gas-phase dissociative ionization e⁻ + SiCl3(OtBu) → SiCl2(OtBu) + Cl⁺ + 2 e⁻; PBE0-D3(BJ)//ωB97X-D3(BJ) (remark: not checked against measurements); thermochemical threshold energy at 0 K 17.65 eV